DFT results

r2SCAN meta-GGA predicts that a regular As-As bond with added H near the interface of Al2O3 on As-terminated In0.5Ga0.5As(001) (1.2 Å into the In₀.₅Ga₀.₅As from its upper (001) interface with Al₂O₃, arsenic-terminated (interface 1)) (remark: one site in one model; includes a wider rearrangement of the stack; not checked against measurements) has a binding energy (positive if bound) relative to interstitial H 9.1 Å into the In0.5Ga0.5As (Fermi level at the VBM of In0.5Ga0.5As) of 1.20 eV, a binding energy (positive if bound) relative to interstitial H 9.1 Å into the In0.5Ga0.5As (Fermi level at mid-gap of In0.5Ga0.5As) of 1.20 eV and a binding energy (positive if bound) relative to interstitial H 9.1 Å into the In0.5Ga0.5As (Fermi level at the CBM of In0.5Ga0.5As) of 1.20 eV.